We ran HSE on free-standing 2H-WS2 ML with Fe at one W site and an H atom adsorbed beside it (remark: such sites, shapes and spins missed their lab check) and found that its separation between the Fe atom and its closest neighbour, S, for q = -2 is 2.37 Å, its net Bader charge of Fe in the -2 charge state is 1.19 e, its separation between the H atom and its closest neighbour, S, for q = -2 is 1.35 Å, its perpendicular height of the H atom above the sheet's outermost atomic plane for q = -2 is 1.09 Å and its net Bader charge of H in the -2 charge state is 0.00 e.